Calculated properties

r2SCAN+rVV10 gives tetragonal Ga2BiP (space group I-42d) a compression modulus of 63 GPa.